Computed values

When orthorhombic ordered Sr1.5Ca1.5Zn in Pmma, #51 (superlattice, 2/2 stacking) is calculated with r2SCAN, the average bond length from Ca to its 12 closest atoms is 3.814 angstrom.

We ran r2SCAN on Ti4SnSb in P-3m1 (2 + 2 superlattice) and found that its calculated density is 6.584 g/cm³, its mean NN distance is 2.757 angstrom, its cell length a is 4.743 angstrom, its cell parameter along the c axis is 11.18 angstrom, its average bond length from Sn to its 11 closest atoms is 2.938 angstrom and its average bond length from Sb to its 11 closest atoms is 2.927 angstrom.

We ran PBEsol on tetragonal Y3ZrRh4 in P4/mmm, #123 and found that its theoretical energy gap is 0.00 eV.

When orthorhombic Ni4Si in Cmmm, #65 is calculated with PBEsol, the density of states N(E) averaged over approximately E_F ± 0.4 eV is 1.086 states/eV per atom.